DFT results

r2SCAN+rVV10 gives tBuNH2 adsorbed on amorphous SiO2 with 4.1 OH per nm² (not dissociated, surface concentration 0.69E14 cm-2) (remark: one small patch, and a learned potential made the glass; the surface is metastable, as it has a lower form; at best metastable, as a reacted form is lower in r2SCAN+rVV10) a deformation energy of the surface of 0.48 eV, a deformation energy of the adsorbate of 0.02 eV, an interaction energy of the deformed adsorbate and surface of -1.74 eV and a nonlocal dispersion term of the adsorption energy of -0.33 eV.

r2SCAN+rVV10 predicts that SiMe3(OH) adsorbed on Si(100)-(2×1), with one OH and one H on each dimer, and every OH on the same side of the row (coverage 0.85 per nm², intact) has a deformation energy of the surface of 0.09 eV, a deformation energy of the adsorbate of 0.02 eV, an interaction energy of the deformed adsorbate and surface of -0.94 eV and a nonlocal dispersion term of the adsorption energy of -0.26 eV.